First-principles data

Task: estimate the transition-state theory on optB88-vdW//r²SCAN+rVV10 result for tris(acetylacetonato)ruthenium adsorbed on a full inhibitor layer of (dimethylamino)trimethylsilane (bound by SiMe3(NMe2) + H* → SiC3H9* + C2H7N; 0.7 per nm²) on methylated a-SiO2 slab modeling SiOCH, bearing 2.8 Si-CH3 groups and 1.4 OH groups per nm² (in-plane cell area 1.45 nm²) (remark: not checked against measurements; crowded by its periodic images; one patch of a glass that a learned potential made; the slab may have a lower form; with estimated vibrations).
Answer: E_a(molecular desorption, 250 °C) in the Arrhenius rate law 1.42 eV, log10 of the rate constant for non-dissociative desorption in s⁻¹ at 150 °C 2.4, log10 of the rate constant for non-dissociative desorption in s⁻¹ at 250 °C 5.6 and log10 of the rate constant for non-dissociative desorption in s⁻¹ at 350 °C 7.8

Q: What does transition-state theory on HSE06-D3(BJ)//r²SCAN+rVV10 give for tetrakis(dimethylamido)hafnium adsorbed on OH- and NH-terminated β-Si3N4(0001) (6.0 OH/nm², 6.0 NH/nm²) (in-plane cell area 1.50 nm²) (remark: not checked against measurements; the slab has a lower form)?
A: The E_a(molecular desorption, 250 °C) in the Arrhenius rate law is 0.94 eV, the log10 of the rate constant for non-dissociative desorption in s⁻¹ at 150 °C is 9.4, the log10 of the rate constant for non-dissociative desorption in s⁻¹ at 250 °C is 11.6 and the log10 of the rate constant for non-dissociative desorption in s⁻¹ at 350 °C is 13.0.

Q: What does transition-state theory on r²SCAN+rVV10 give for trimethylaluminium adsorbed on amorphous HfO2 with 6.7 OH per nm² (1.19 nm² cell) (remark: not checked against measurements; one patch of a glass that a learned potential made)?
A: The E_a(molecular desorption, 250 °C) in the Arrhenius rate law is 1.60 eV, the log10(ν_des / s⁻¹) for desorption of the intact molecule at 250 °C is 19.2, the log10 of the rate constant for non-dissociative desorption in s⁻¹ at 150 °C is 0.1, the log10 of the rate constant for non-dissociative desorption in s⁻¹ at 250 °C is 3.7, the log10 of the rate constant for non-dissociative desorption in s⁻¹ at 350 °C is 6.2 and the log10 of the rate constant for non-dissociative desorption in s⁻¹ at 450 °C is 8.0.

Task: estimate the transition-state theory on r²SCAN+rVV10 result for bis(cyclopentadienyl)ruthenium adsorbed on amorphous WO3 surface bearing 4.1 OH groups per square nanometer, a model of the native oxide on W metal (in-plane cell area 1.46 nm²) (remark: not checked against measurements; one patch of a glass that a learned potential made).
Answer: E_a(molecular desorption, 250 °C) in the Arrhenius rate law 0.87 eV, log10(ν_des / s⁻¹) for desorption of the intact molecule at 250 °C 16.9, log10 of the rate constant for non-dissociative desorption in s⁻¹ at 150 °C 6.4, log10 of the rate constant for non-dissociative desorption in s⁻¹ at 250 °C 8.5, log10 of the rate constant for non-dissociative desorption in s⁻¹ at 350 °C 9.8 and log10 of the rate constant for non-dissociative desorption in s⁻¹ at 450 °C 10.7

Q: What does transition-state theory on r²SCAN+rVV10 give for tricarbonyl(1,3-cyclohexadiene)ruthenium adsorbed on a full inhibitor layer of bis(dimethylamino)dimethylsilane (bound by SiMe2(NMe2)2 → SiC4H12N* + C2H6N*; 1.1 per nm²), less one molecule per cell, on bare TiN(100) surface (in-plane cell area 1.78 nm²) (remark: not checked against measurements; with estimated vibrations)?
A: The E_a(molecular desorption, 250 °C) in the Arrhenius rate law is 1.10 eV, the log10(ν_des / s⁻¹) for desorption of the intact molecule at 250 °C is 19.2, the log10 of the rate constant for non-dissociative desorption in s⁻¹ at 150 °C is 6.0, the log10 of the rate constant for non-dissociative desorption in s⁻¹ at 250 °C is 8.6 and the log10 of the rate constant for non-dissociative desorption in s⁻¹ at 350 °C is 10.2.

Task: estimate the transition-state theory on rev-vdW-DF2//r²SCAN+rVV10 result for HfCl4 adsorbed on a full inhibitor layer of benzenethiol (bound by PhSH → C6H5* + S* + ½ H2; 2.0 per nm²), less one molecule per cell, on W(110) (clean surface) (in-plane cell area 1.48 nm²) (remark: not checked against measurements; with estimated vibrations).
Answer: E_a(molecular desorption, 250 °C) in the Arrhenius rate law 2.31 eV, log10 of the rate constant for non-dissociative desorption in s⁻¹ at 150 °C -9.3, log10 of the rate constant for non-dissociative desorption in s⁻¹ at 250 °C -4.0 and log10 of the rate constant for non-dissociative desorption in s⁻¹ at 350 °C -0.4

Task: estimate the transition-state theory on optB88-vdW//r²SCAN+rVV10 result for HfCl4 adsorbed on amorphous TiO2 surface with an OH density of 4.1 nm⁻² (in-plane cell area 1.46 nm²) (remark: not checked against measurements; one patch of a glass that a learned potential made).
Answer: E_a(molecular desorption, 250 °C) in the Arrhenius rate law 1.83 eV, log10 of the rate constant for non-dissociative desorption in s⁻¹ at 150 °C -4.2, log10 of the rate constant for non-dissociative desorption in s⁻¹ at 250 °C 0.0, log10 of the rate constant for non-dissociative desorption in s⁻¹ at 350 °C 2.8 and log10 of the rate constant for non-dissociative desorption in s⁻¹ at 450 °C 4.8

Task: estimate the transition-state theory on rev-vdW-DF2//r²SCAN+rVV10 result for isopropoxodimethylaluminium adsorbed on a full inhibitor layer of bis(dimethylamino)dimethylsilane (bound by SiMe2(NMe2)2 → SiC6H17N2* + ½ H2; 1.9 per nm²), less one molecule per cell, on Ru(0001) (clean surface) (in-plane cell area 1.57 nm²) (remark: not checked against measurements; with estimated vibrations).
Answer: E_a(molecular desorption, 250 °C) in the Arrhenius rate law 1.93 eV, log10 of the rate constant for non-dissociative desorption in s⁻¹ at 150 °C -3.4, log10 of the rate constant for non-dissociative desorption in s⁻¹ at 250 °C 1.0 and log10 of the rate constant for non-dissociative desorption in s⁻¹ at 350 °C 4.0

Q: What does transition-state theory on rev-vdW-DF2//r²SCAN+rVV10 give for trichloro(cyclopentadienyl)hafnium adsorbed on bare C54-TiSi2(001) (1.57 nm² cell) (remark: not checked against measurements; includes a rearrangement of the surface; the slab has a lower form)?
A: The E_a(molecular desorption, 250 °C) in the Arrhenius rate law is 2.61 eV, the log10 of the rate constant for non-dissociative desorption in s⁻¹ at 150 °C is -11.7, the log10 of the rate constant for non-dissociative desorption in s⁻¹ at 250 °C is -5.8, the log10 of the rate constant for non-dissociative desorption in s⁻¹ at 350 °C is -1.8 and the log10 of the rate constant for non-dissociative desorption in s⁻¹ at 450 °C is 1.1.

Task: estimate the transition-state theory on ωB97M-V//r²SCAN+rVV10 result for aniline adsorbed on a-Si2N2O with NH2, OH and NH surface densities of 1.7, 3.4 and 3.4 nm⁻² (in-plane cell area 1.18 nm²) (remark: not checked against measurements; one patch of a glass that a learned potential made; the slab has a lower form).
Answer: E_a(molecular desorption, 250 °C) in the Arrhenius rate law 0.73 eV, log10 of the rate constant for non-dissociative desorption in s⁻¹ at 150 °C 8.5, log10 of the rate constant for non-dissociative desorption in s⁻¹ at 250 °C 10.2, log10 of the rate constant for non-dissociative desorption in s⁻¹ at 350 °C 11.3 and log10 of the rate constant for non-dissociative desorption in s⁻¹ at 450 °C 12.1

Q: What does transition-state theory on optB88-vdW//r²SCAN+rVV10 give for tetrakis(dimethylamido)hafnium adsorbed on a full inhibitor layer of bis(dimethylamino)dimethylsilane (bound by SiMe2(NMe2)2 + H* → SiC4H12N* + C2H7N; 3.1 per nm²), less one molecule per cell, on amorphous Ta2O5 surface with an OH density of 4.7 nm⁻² (in-plane cell area 1.27 nm²) (remark: not checked against measurements; one patch of a glass that a learned potential made; the slab has a lower form; with estimated vibrations)?
A: The E_a(molecular desorption, 250 °C) in the Arrhenius rate law is 1.00 eV, the log10 of the rate constant for non-dissociative desorption in s⁻¹ at 150 °C is 7.1, the log10 of the rate constant for non-dissociative desorption in s⁻¹ at 250 °C is 9.4 and the log10 of the rate constant for non-dissociative desorption in s⁻¹ at 350 °C is 11.0.

Task: estimate the transition-state theory on optB88-vdW//r²SCAN+rVV10 result for bis(ethylcyclopentadienyl)ruthenium adsorbed on a full inhibitor layer of pyridine (bound by pyridine → C5H4N* + ½ H2; 4.6 per nm²), less one molecule per cell, on Mo(110) (clean surface) (in-plane cell area 1.54 nm²) (remark: not checked against measurements; with estimated vibrations).
Answer: E_a(molecular desorption, 250 °C) in the Arrhenius rate law 0.99 eV, log10 of the rate constant for non-dissociative desorption in s⁻¹ at 150 °C 6.5, log10 of the rate constant for non-dissociative desorption in s⁻¹ at 250 °C 8.7 and log10 of the rate constant for non-dissociative desorption in s⁻¹ at 350 °C 10.2